- ordered In0.2Ga0.4Al0.4As [R3m, no. 160]: DFT-PBEsol second-order elastic constant C33 132.1 GPa, second-order elastic constant C44 32.39 GPa, Poisson's ratio (Hill) 0.263, Vickers hardness predicted by an empirical model 5.583 GPa, longitudinal acoustic velocity (polycrystalline average) 4.927 km s⁻¹, vt (polycrystal) 2.796 km s⁻¹
- K5AuSb2 [R-3m, no. 166]: DFT-PBE second-order elastic constant C33 42.70 GPa, second-order elastic constant C44 2.42 GPa
- Cu2SnBi [P-6m2, no. 187]: DFT-PBEsol second-order elastic constant C33 144.1 GPa, second-order elastic constant C44 42.81 GPa, Poisson's ratio (Hill) 0.326, longitudinal acoustic velocity (polycrystalline average) 3.717 km s⁻¹, vt (polycrystal) 1.888 km s⁻¹, θD from elastic constants 233.5 K
- Cd2HgSeTe2 [P3m1, no. 156]: DFT-PBEsol second-order elastic constant C33 71.77 GPa, second-order elastic constant C44 12.61 GPa, Poisson's ratio (Hill) 0.356
- GaAlAsSb [R3m]: DFT (LDA) second-order elastic constant C33 129.1 GPa, second-order elastic constant C44 33.18 GPa
- HfZr2N3 [I4/mmm, no. 139]: DFT-PBEsol second-order elastic constant C33 607.2 GPa, second-order elastic constant C44 124.0 GPa, Poisson's ratio (Hill) 0.251, longitudinal acoustic velocity (polycrystalline average) 7.192 km s⁻¹, vt (polycrystal) 4.148 km s⁻¹, θD from elastic constants 604.9 K
- InAlS3 [R32, no. 155]: DFT-PBEsol second-order elastic constant C33 143.9 GPa, second-order elastic constant C44 31.77 GPa, highest Γ-point phonon frequency of the simulation cell 370.9 cm^-1, Poisson's ratio (Hill) 0.325, longitudinal acoustic velocity (polycrystalline average) 5.883 km s⁻¹, vt (polycrystal) 2.998 km s⁻¹
- La4BiSb [I4mm, no. 107]: DFT-PBE second-order elastic constant C33 100.7 GPa, second-order elastic constant C44 23.48 GPa
- Mo3CrN4 [P-6m2, no. 187]: DFT-PBE (remark: doubtful) second-order elastic constant C33 763.7 GPa, second-order elastic constant C44 198.7 GPa, Poisson's ratio (Hill) 0.251, longitudinal acoustic velocity (polycrystalline average) 8.522 km s⁻¹, vt (polycrystal) 4.915 km s⁻¹, θD from elastic constants 764.3 K
- KYF4 [R-3m, no. 166]: DFT (LDA) second-order elastic constant C33 86.83 GPa, second-order elastic constant C44 32.93 GPa, Poisson's ratio (Hill) 0.282, longitudinal acoustic velocity (polycrystalline average) 5.370 km s⁻¹, vt (polycrystal) 2.959 km s⁻¹, θD from elastic constants 400.5 K
- ordered Mg0.25Cd0.5Zn0.25Te [I-4, no. 82]: DFT-PBEsol second-order elastic constant C33 54.99 GPa, second-order elastic constant C44 20.60 GPa, Poisson's ratio (Hill) 0.338, longitudinal acoustic velocity (polycrystalline average) 3.421 km s⁻¹, vt (polycrystal) 1.692 km s⁻¹, θD from elastic constants 177.6 K
- Hf5TiN6 [P-3m1]: DFT (r2SCAN) second-order elastic constant C33 458.0 GPa, second-order elastic constant C44 206.7 GPa, Poisson's ratio (Hill) 0.244
- ordered Cs0.5Rb0.5H [R-3m, no. 166]: DFT-PBEsol second-order elastic constant C33 20.64 GPa, second-order elastic constant C44 10.48 GPa
- ScSbSe2Te [R3m, no. 160]: PBE+D3(BJ) second-order elastic constant C33 68.83 GPa, second-order elastic constant C44 27.25 GPa, Poisson's ratio (Hill) 0.240
- Th2Ag [I4/mcm, no. 140]: DFT-PBEsol second-order elastic constant C33 117.1 GPa, second-order elastic constant C44 35.56 GPa, Poisson's ratio (Hill) 0.341, longitudinal acoustic velocity (polycrystalline average) 3.207 km s⁻¹, vt (polycrystal) 1.577 km s⁻¹, θD from elastic constants 176.2 K
- ordered YSc0.5Al0.5N2 [R3m, no. 160]: DFT-PBEsol second-order elastic constant C33 396.1 GPa, second-order elastic constant C44 122.4 GPa, Poisson's ratio (Hill) 0.252, longitudinal acoustic velocity (polycrystalline average) 8.064 km s⁻¹, vt (polycrystal) 4.641 km s⁻¹, θD from elastic constants 670.0 K
- Au3PS3 [R3c, no. 161]: DFT-PBEsol second-order elastic constant C33 44.12 GPa, second-order elastic constant C44 8.51 GPa, highest Γ-point phonon frequency of the simulation cell 415.5 cm^-1, Poisson's ratio (Hill) 0.396, longitudinal acoustic velocity (polycrystalline average) 2.353 km s⁻¹, vt (polycrystal) 0.978 km s⁻¹
- SnPbZrTiO6 [R3m, no. 160]: revPBE+U second-order elastic constant C33 154.8 GPa, second-order elastic constant C44 10.60 GPa, highest Γ-point phonon frequency of the simulation cell 748.0 cm^-1, Poisson's ratio (Hill) 0.373, longitudinal acoustic velocity (polycrystalline average) 4.554 km s⁻¹, vt (polycrystal) 2.050 km s⁻¹
- TiRe2 [P63/mmc]: DFT-PBEsol second-order elastic constant C33 415.4 GPa, second-order elastic constant C44 63.14 GPa, highest Γ-point phonon frequency of the simulation cell 281.0 cm^-1, Poisson's ratio (Hill) 0.380, longitudinal acoustic velocity (polycrystalline average) 5.052 km s⁻¹, vt (polycrystal) 2.223 km s⁻¹
- TiHfNbC3 [P3m1]: DFT-PBE second-order elastic constant C33 499.9 GPa, second-order elastic constant C44 205.2 GPa, Poisson's ratio (Hill) 0.200
- YAuZn4 [P6/mmm]: DFT-PBE second-order elastic constant C33 108.0 GPa, second-order elastic constant C44 17.71 GPa, Poisson's ratio (Hill) 0.350
- NbSi3C4 [P3m1, no. 156]: DFT-PBEsol second-order elastic constant C33 485.4 GPa, second-order elastic constant C44 50.23 GPa
- LaThRu6B4 [P6/mmm, no. 191]: DFT (r2SCAN) second-order elastic constant C33 374.4 GPa, second-order elastic constant C44 91.02 GPa, ΔH_mix relative to ThRu3B2 (P6/mmm) and LaRu3B2 (P6/mmm) -0.454 meV atom⁻¹, Poisson's ratio (Hill) 0.305, longitudinal acoustic velocity (polycrystalline average) 5.951 km s⁻¹, vt (polycrystal) 3.151 km s⁻¹
- Cd3Hg2ZnTe6 [P3m1, no. 156]: DFT-PBE second-order elastic constant C33 62.94 GPa, second-order elastic constant C44 8.84 GPa